Calculated properties

Formula & System & Method & Lowest CH group spin population (Hirshfeld) & Maximum Hirshfeld α − β electron population of any one CH group \\
\hline
gaseous C6H5Br⁻ & doublet, anion of: bromobenzene & ωB97X-D3(BJ) & -0.02 & 0.04 \\
gaseous aniline⁺ & doublet, cation of: aniline & ωB97X-D3(BJ) & -0.03 & 0.31 \\
gaseous phenol⁺ & doublet, cation of: phenol & ωB97X-D3(BJ) & -0.02 & 0.34 \\